Computed values

We ran r2SCAN+rVV10 on As₆S₅ (space group P1) and found that its formation energy is -0.1 eV atom⁻¹.

When AlSi₂C₂N (space group P3m1) is calculated with r2SCAN+rVV10, the formation energy is -0.7 eV atom⁻¹.

When LiHTeO₄ (space group Pc) is calculated with r2SCAN+rVV10, the formation energy is -1.4 eV atom⁻¹.

When AgGaCl₄ (space group P4̄2c) is calculated with r2SCAN+rVV10, the formation energy is -1.1 eV atom⁻¹.